According to PBEsol, quasi-harmonic to first order, NiH (space group P63/mmc, no. 194) has an orientationally averaged linear TEC α at T = 300 K (GGA-PBEsol) of 17.8 ppm/°C, an average Grüneisen parameter at 300 K (PBEsol) of 2.39 and a thermal pressure coefficient αK_T at 300 K (PBEsol) of 10.89 MPa/K.

According to HSE06, YTa3S6 (space group R32) has a calculated band gap E_g of 0.88 eV.

According to r²SCAN+rVV10, BaCaNI (space group R3m, no. 160) has a net magnetic moment μ of 0.00 μB per atom.

At the r2SCAN level, ZrAuAl (space group Pnma, no. 62) shows a formation enthalpy of -0.69 eV per atom.